- wurtzite GaN in P63mc, Ge on N's site, charge +2, spin 3/2, about C3v symmetry, nucleus: Ga with 4 N at 1.95 to 1.96 Å, 3.31 Å from the atom with the most spin: HSE06 hybrid DFT quadrupole coupling eQVzz/h of ⁶⁹Ga -4.08 MHz, field-gradient asymmetry η 0.00, net spin on the atom (in its Voronoi cell) 0.001 electrons, net s spin on the atom (in its PAW sphere) -0.001 electrons, net p spin on the atom (in its PAW sphere) -0.002 electrons, net d spin on the atom (in its PAW sphere) 0.001 electrons
- InGaZnO4 in P2/m, interstitial H next to interstitial O, Ga and Zn ordered in rows, charge 0, spin 1/2, about C1 symmetry, nucleus: Ga with 5 O at 1.84 to 2.17 Å, 3.58 Å from the atom with the most spin: HSE06 hybrid DFT (remark: this charge is never the stable one) quadrupole coupling eQVzz/h of ⁶⁹Ga 13.0 MHz, field-gradient asymmetry η 0.49, net spin on the atom (in its Voronoi cell) 0.001 electrons, net s spin on the atom (in its PAW sphere) -0.001 electrons, net d spin on the atom (in its PAW sphere) 0.002 electrons
- β-Ga2O3 in C2/m, N on O's site, charge 0, spin 1/2, on the O site with 3 Ga at a mean 1.87 Å, about Cs symmetry, nucleus: Ga with 4 O at 1.83 to 1.86 Å, 3.39 Å from the atom with the most spin, mean of 2 alike: r²SCAN on HSE06 geometries (remark: the sign means little, as η is near 1) quadrupole coupling eQVzz/h of ⁶⁹Ga 14.1 MHz